Compound	Space group	System	Method	Remark	Result
zinc-blende GaP	-	sulfur–vacancy complex (S(P)–Vac(Ga)), most favourable atomic arrangement for each defect charge	hybrid DFT (HSE06)	the spin is unsure; it may have changed its form; not checked against measurements	charge transition level ε(0/-1) relative to the VBM at -2% biaxial strain in the (001) plane, most favorable defect orientation 0.409 eV
diamond-cubic Ge	Fd3̄m, no. 227	substitutional platinum (Pt(Ge)), most favourable atomic arrangement for each defect charge	hybrid DFT (HSE06)	the spin is unsure; a charge isn't stable at this strain	charge transition level ε(+1/0) relative to the VBM at -2% biaxial strain in the (001) plane, most favorable defect orientation -0.163 eV; charge transition level ε(+1/0) relative to the VBM at +2% biaxial strain in the (001) plane, most favorable defect orientation -0.125 eV; Fermi level above EV at which the stable charge state changes between +1 and 0, for the lowest-energy defect orientation at -1% strain under uniaxial stress along [110] -0.013 eV